| formula | space group | case | theory | remark | total spin moment per cell [Bohr magnetons] | largest atomic spin magnetic moment [Bohr magnetons] |
|---|---|---|---|---|---|---|
| NiBrI | R3m, No. 160 | sulfur atom occupying a bromine lattice site, 1 in 8 | vdW-DF | doubtful: the moment doesn't fit the electron count, so bands are partly filled on this k-mesh | 0.783 | 1.280 |
| SnSiO4 | Cmmm | neutral Sn vacancy, 24-atom cell | PBE | doubtful: the moment doesn't fit the electron count, so bands are partly filled on this k-mesh | 1.358 | 0.215 |
| K3NbO8 | I-42m, No. 121 | neutral potassium vacancy defect (8-fold site), 24-atom cell | LDA | - | 1 | 0.119 |
| ordered Mg0.875Zn0.125O | Cmmm, No. 65 | nitrogen atom occupying an oxygen lattice site (site 3 of 4), 1 in 16 | PBE | - | 1 | 0.654 |